Calculated properties

When a sheet of ZrS2 is calculated with LDA, the lowest ω_opt(Γ) (< 0 if imaginary) is 162.9 1/cm. We ran PBE+D3(BJ) on RbAgBr₂ (#164) and found that its lowest ω_opt(Γ) (< 0 if imaginary) is 53.00 1/cm.